{"formula": "gas-phase dissociative ionization e⁻ + Ni(CO)2(CNMe) → Ni(CO)(CNMe) + CO⁺ + 2 e⁻", "case": "CNMe: methyl isocyanide", "xc": "CCSD(T)//ωB97X-D3(BJ)", "remark": "not checked against measurements; some of this molecule's thresholds have a large triples correction", "thermochemical threshold energy at 0 K [eV]": 15.36}
{"formula": "gas-phase dissociative ionization e⁻ + Ti(OMe)4(NHMe2) → Ti(OMe)3(NHMe2)⁺ + OCH3 + 2 e⁻", "xc": "ωB97M-V//ωB97X-D3(BJ)", "remark": "not checked against measurements", "thermochemical threshold energy at 0 K [eV]": 8.64}
{"formula": "gas-phase ion-pair formation e⁻ + TeCl(NMe2) → TeCl⁻ + NMe2⁺ (rearranged) + e⁻", "xc": "PBE0-D3(BJ)//ωB97X-D3(BJ)", "remark": "not checked against measurements", "thermochemical threshold energy at 0 K [eV]": 5.53}
{"formula": "the gas-phase dissociative electron attachment e⁻ + Ni(OH)(iPr-amd) → Ni(iPr-amd)⁻ (rearranged) + OH", "case": "iPr-amd: N,N'-diisopropylacetamidinato", "xc": "r2SCAN-D4//ωB97X-D3(BJ)", "remark": "not checked against measurements; lacks the spin-orbit correction", "thermochemical threshold energy at 0 K [eV]": 3.55}
{"formula": "gas-phase dissociative electron attachment e⁻ + AsMe2(SiMe3) → AsMe2 + SiMe3⁻", "xc": "B2GP-PLYP-D3(BJ)//ωB97X-D3(BJ)", "remark": "not checked against measurements", "thermochemical threshold energy at 0 K [eV]": 2.06}
{"formula": "gas-phase dissociative electron attachment e⁻ + MoCl5(thf) → MoCl4(thf)⁻ + Cl", "case": "thf: tetrahydrofuran", "xc": "PBE0-D3(BJ)//ωB97X-D3(BJ)", "remark": "not checked against measurements", "thermochemical threshold energy at 0 K [eV]": -0.67}
{"formula": "gas-phase dissociative electron attachment e⁻ + AsMe2(NEtMe) → AsMe2⁻ + NEtMe", "xc": "PBE0-D3(BJ)//ωB97X-D3(BJ)", "remark": "not checked against measurements", "thermochemical threshold energy at 0 K [eV]": 1.70}
{"formula": "the gas-phase dissociative electron attachment e⁻ + Mo(C2Me2)(CO)5 → Mo(C2Me2)(CO)4⁻ + CO", "case": "C2Me2: 2-butyne", "xc": "B2GP-PLYP-D3(BJ)//ωB97X-D3(BJ)", "remark": "not checked against measurements", "thermochemical threshold energy at 0 K [eV]": 0.26}